Computed values

free-standing (100) slab of nonpolar orthorhombic (Pbcn) Hf0.5Zr0.5O2 with 6 cation layers, indexed on a 4.9 × 5.7 × 5.2 Å cell, Hf and Zr in alternate planes, in-plane lattice relaxed, with areas as cut, bare
functional: one-shot HSE06 on r2SCAN+rVV10 orbitals and geometries
remark: not checked against measurements; the k-mesh can miss a band edge
χ (bulk CBM, two-surface average): 2.49 eV

freestanding (011)-oriented monoclinic HfO2 (P21/c) thin film with a thickness of 8 cation layers, 5 H2O adsorbed on each surface per 37 Å² cell
functional: one-shot HSE06 on r2SCAN+rVV10 orbitals and geometries
remark: not checked against measurements; some molecules are loosely bound and turn easily; sensitive to the arrangement of H; the k-mesh can miss a band edge
χ (bulk CBM, two-surface average): 0.44 eV

vacuum-separated ZrO2 (100) slab containing 6 cation planes and constructed from the antipolar orthorhombic structure (space group Pbca), orientation given for a 10.1 × 5.3 × 5.1 Å bulk cell, each surface carrying 4 adsorbed H2O per 27 Å²
functional: HSE06 on r2SCAN+rVV10 geometries
remark: not checked against measurements; some molecules are loosely bound and turn easily; sensitive to the arrangement of H; the k-mesh can miss a band edge
χ (bulk CBM, two-surface average): 3.29 eV